Cu₆In₆Y (Immm), (011)-oriented surface, sites: 1; RPA, on RPBE's structures; ΔE_ads of COOH at the RPA level -0.45 eV; ΔE_ads of HCOO at the RPA level -1.25 eV; random-phase approximation (RPA) relative adsorption energy ΔE_ad(COOH) − ΔE_ad(HCOO) 0.79 eV
CaCuP (P6₃/mmc); r2SCAN+rVV10; net magnetization 0.00 μB per atom
B₂O₆RbTa (Pmn2₁); derived from HSE06+D3, and from the study of self-trapping (r2SCAN, with the carrier's self-interaction removed), with any spin-orbit correction; calculated separation of the self-trapped hole level from the CBM (any SOC correction included in the gap) 2.38 eV
stibioclaudetite (SbAsO3) (P21/c); the RPA on parting layers (on PBEsol's orbitals, with r2SCAN+rVV10's spacing and relaxation); RPA exfoliation energy 17.2 meV Å⁻²
Tm2GeO5 (Pnma); HSE06 (remark: 4f levels left out); calculated min. direct gap 5.74 eV
ZB AsGa; r²SCAN; formation energy per atom -0.45 eV atom⁻¹ [measured: formation enthalpy -71 kJ/mol (298 K)]
AgGaHg₂Se₄ (I4̄2m); HSE06; calculated min. direct gap 0.56 eV; calculated band-gap energy (incl. SOC) 0.47 eV
In4GeS4 (Pa-3), N on Ge's site; r2SCAN, against HSE06's band edges; donor ionisation energy (E_C − E_D) 0.58 eV; defect acceptor level above the valence band edge 1.77 eV; depth ΔE of the deepest defect level from the closer of E_c and E_v 0.58 eV; defect-related photoluminescence (PL) peak energy 1.25 eV; classical capture barrier height in the configuration coordinate diagram 2.08 eV
FeCH₃PO₃·H₂O (P2₁); r2SCAN+rVV10; shear modulus G 10 GPa; Young's modulus E 27 GPa
MgPd₃ (I4/mmm), H interstitial (Hᵢ); BEEF-vdW (remark: in a cell of 16 atoms); E_bind (single H interstitial) 0.18 eV; relaxation volume of one H interstitial 2.1 Å^3
As₂Fe₂MgO₉ (Pnma); r2SCAN+U; maximum on-site magnetic moment 4.00 μ_B; net magnetization 0.00 T; energy change from FM to the most stable non-FM ordering -97 meV per magnetic atom
Se (R3̄); r2SCAN+rVV10; ionisation energy of a hydrogen-like donor 61.8 meV; hydrogenic donor radius 11.3 Å; ε_static (point-charge screening) 10.5
CaPbSr (Pnma), (102)-oriented surface; r²SCAN; specific surface energy 0.69 J/m^2
O₃Sr (Aea2); r²SCAN; density 3.95 g cm⁻³; formation energy with respect to competing phases 71 meV atom⁻¹; E_coh 4.09 eV atom⁻¹
Ag2O3 (Fdd2); r²SCAN; density 7.00 g cm⁻³; formation energy with respect to competing phases 86 meV atom⁻¹; E_coh 2.90 eV atom⁻¹ [measured: density 7.084 g/cm³]
Zn16GeSi16Sb31 (C2); HSEsol; net magnetization 0.00 μB per atom